Computed values

1. tetragonal IrO2 (iridium(IV) oxide) (P4_2/mnm), (001) face, 4.8 Å thick: rVV10 work function Φ 5.06 eV
2. orthorhombic ordered W0.8Mo0.2(010) (Fmmm), 6.7 Å thick: r2SCAN work function Φ 4.90 eV
3. trigonal intermetallic IrPd3(10-10) (P-3m1), 9.4 Å thick: PBEsol work function Φ 5.39 eV
4. hexagonal Laves phase CaMg2(10-10), 16.2 Å thick: PBEsol work function Φ 3.20 eV